{"formula": "ReCr4", "sg": "I4/m, #87", "xc": "DFT (r2SCAN)", "formation energy per atom [eV/atom]": 0.07}
{"formula": "W5La36SbO72", "sg": "P-1, #2", "xc": "DFT-PBEsol", "formation energy per atom [eV/atom]": -3.26}
{"formula": "CeB4", "sg": "P4/mbm, #127", "xc": "DFT (r2SCAN)", "formation energy per atom [eV/atom]": -0.67}
{"formula": "Na3SbTe3", "sg": "P2_13, #198", "xc": "r2SCAN+rVV10", "formation energy per atom [eV/atom]": -0.77}
{"formula": "A15 SnMo3", "sg": "Pm-3n, #223", "xc": "DFT (r2SCAN)", "formation energy per atom [eV/atom]": 0.06}
{"formula": "VBi7Sb24S48", "sg": "Cm, #8", "xc": "r2SCAN+rVV10", "formation energy per atom [eV/atom]": -0.34}
{"formula": "Sc2S3", "sg": "Fddd, #70", "experiment": "formation enthalpy = -1171.5 kJ/mol (298 K)", "xc": "r2SCAN+rVV10", "formation energy per atom [eV/atom]": -2.21}
{"formula": "La3SbN2", "sg": "Pmmn", "xc": "DFT (r2SCAN)", "formation energy per atom [eV/atom]": -1.56}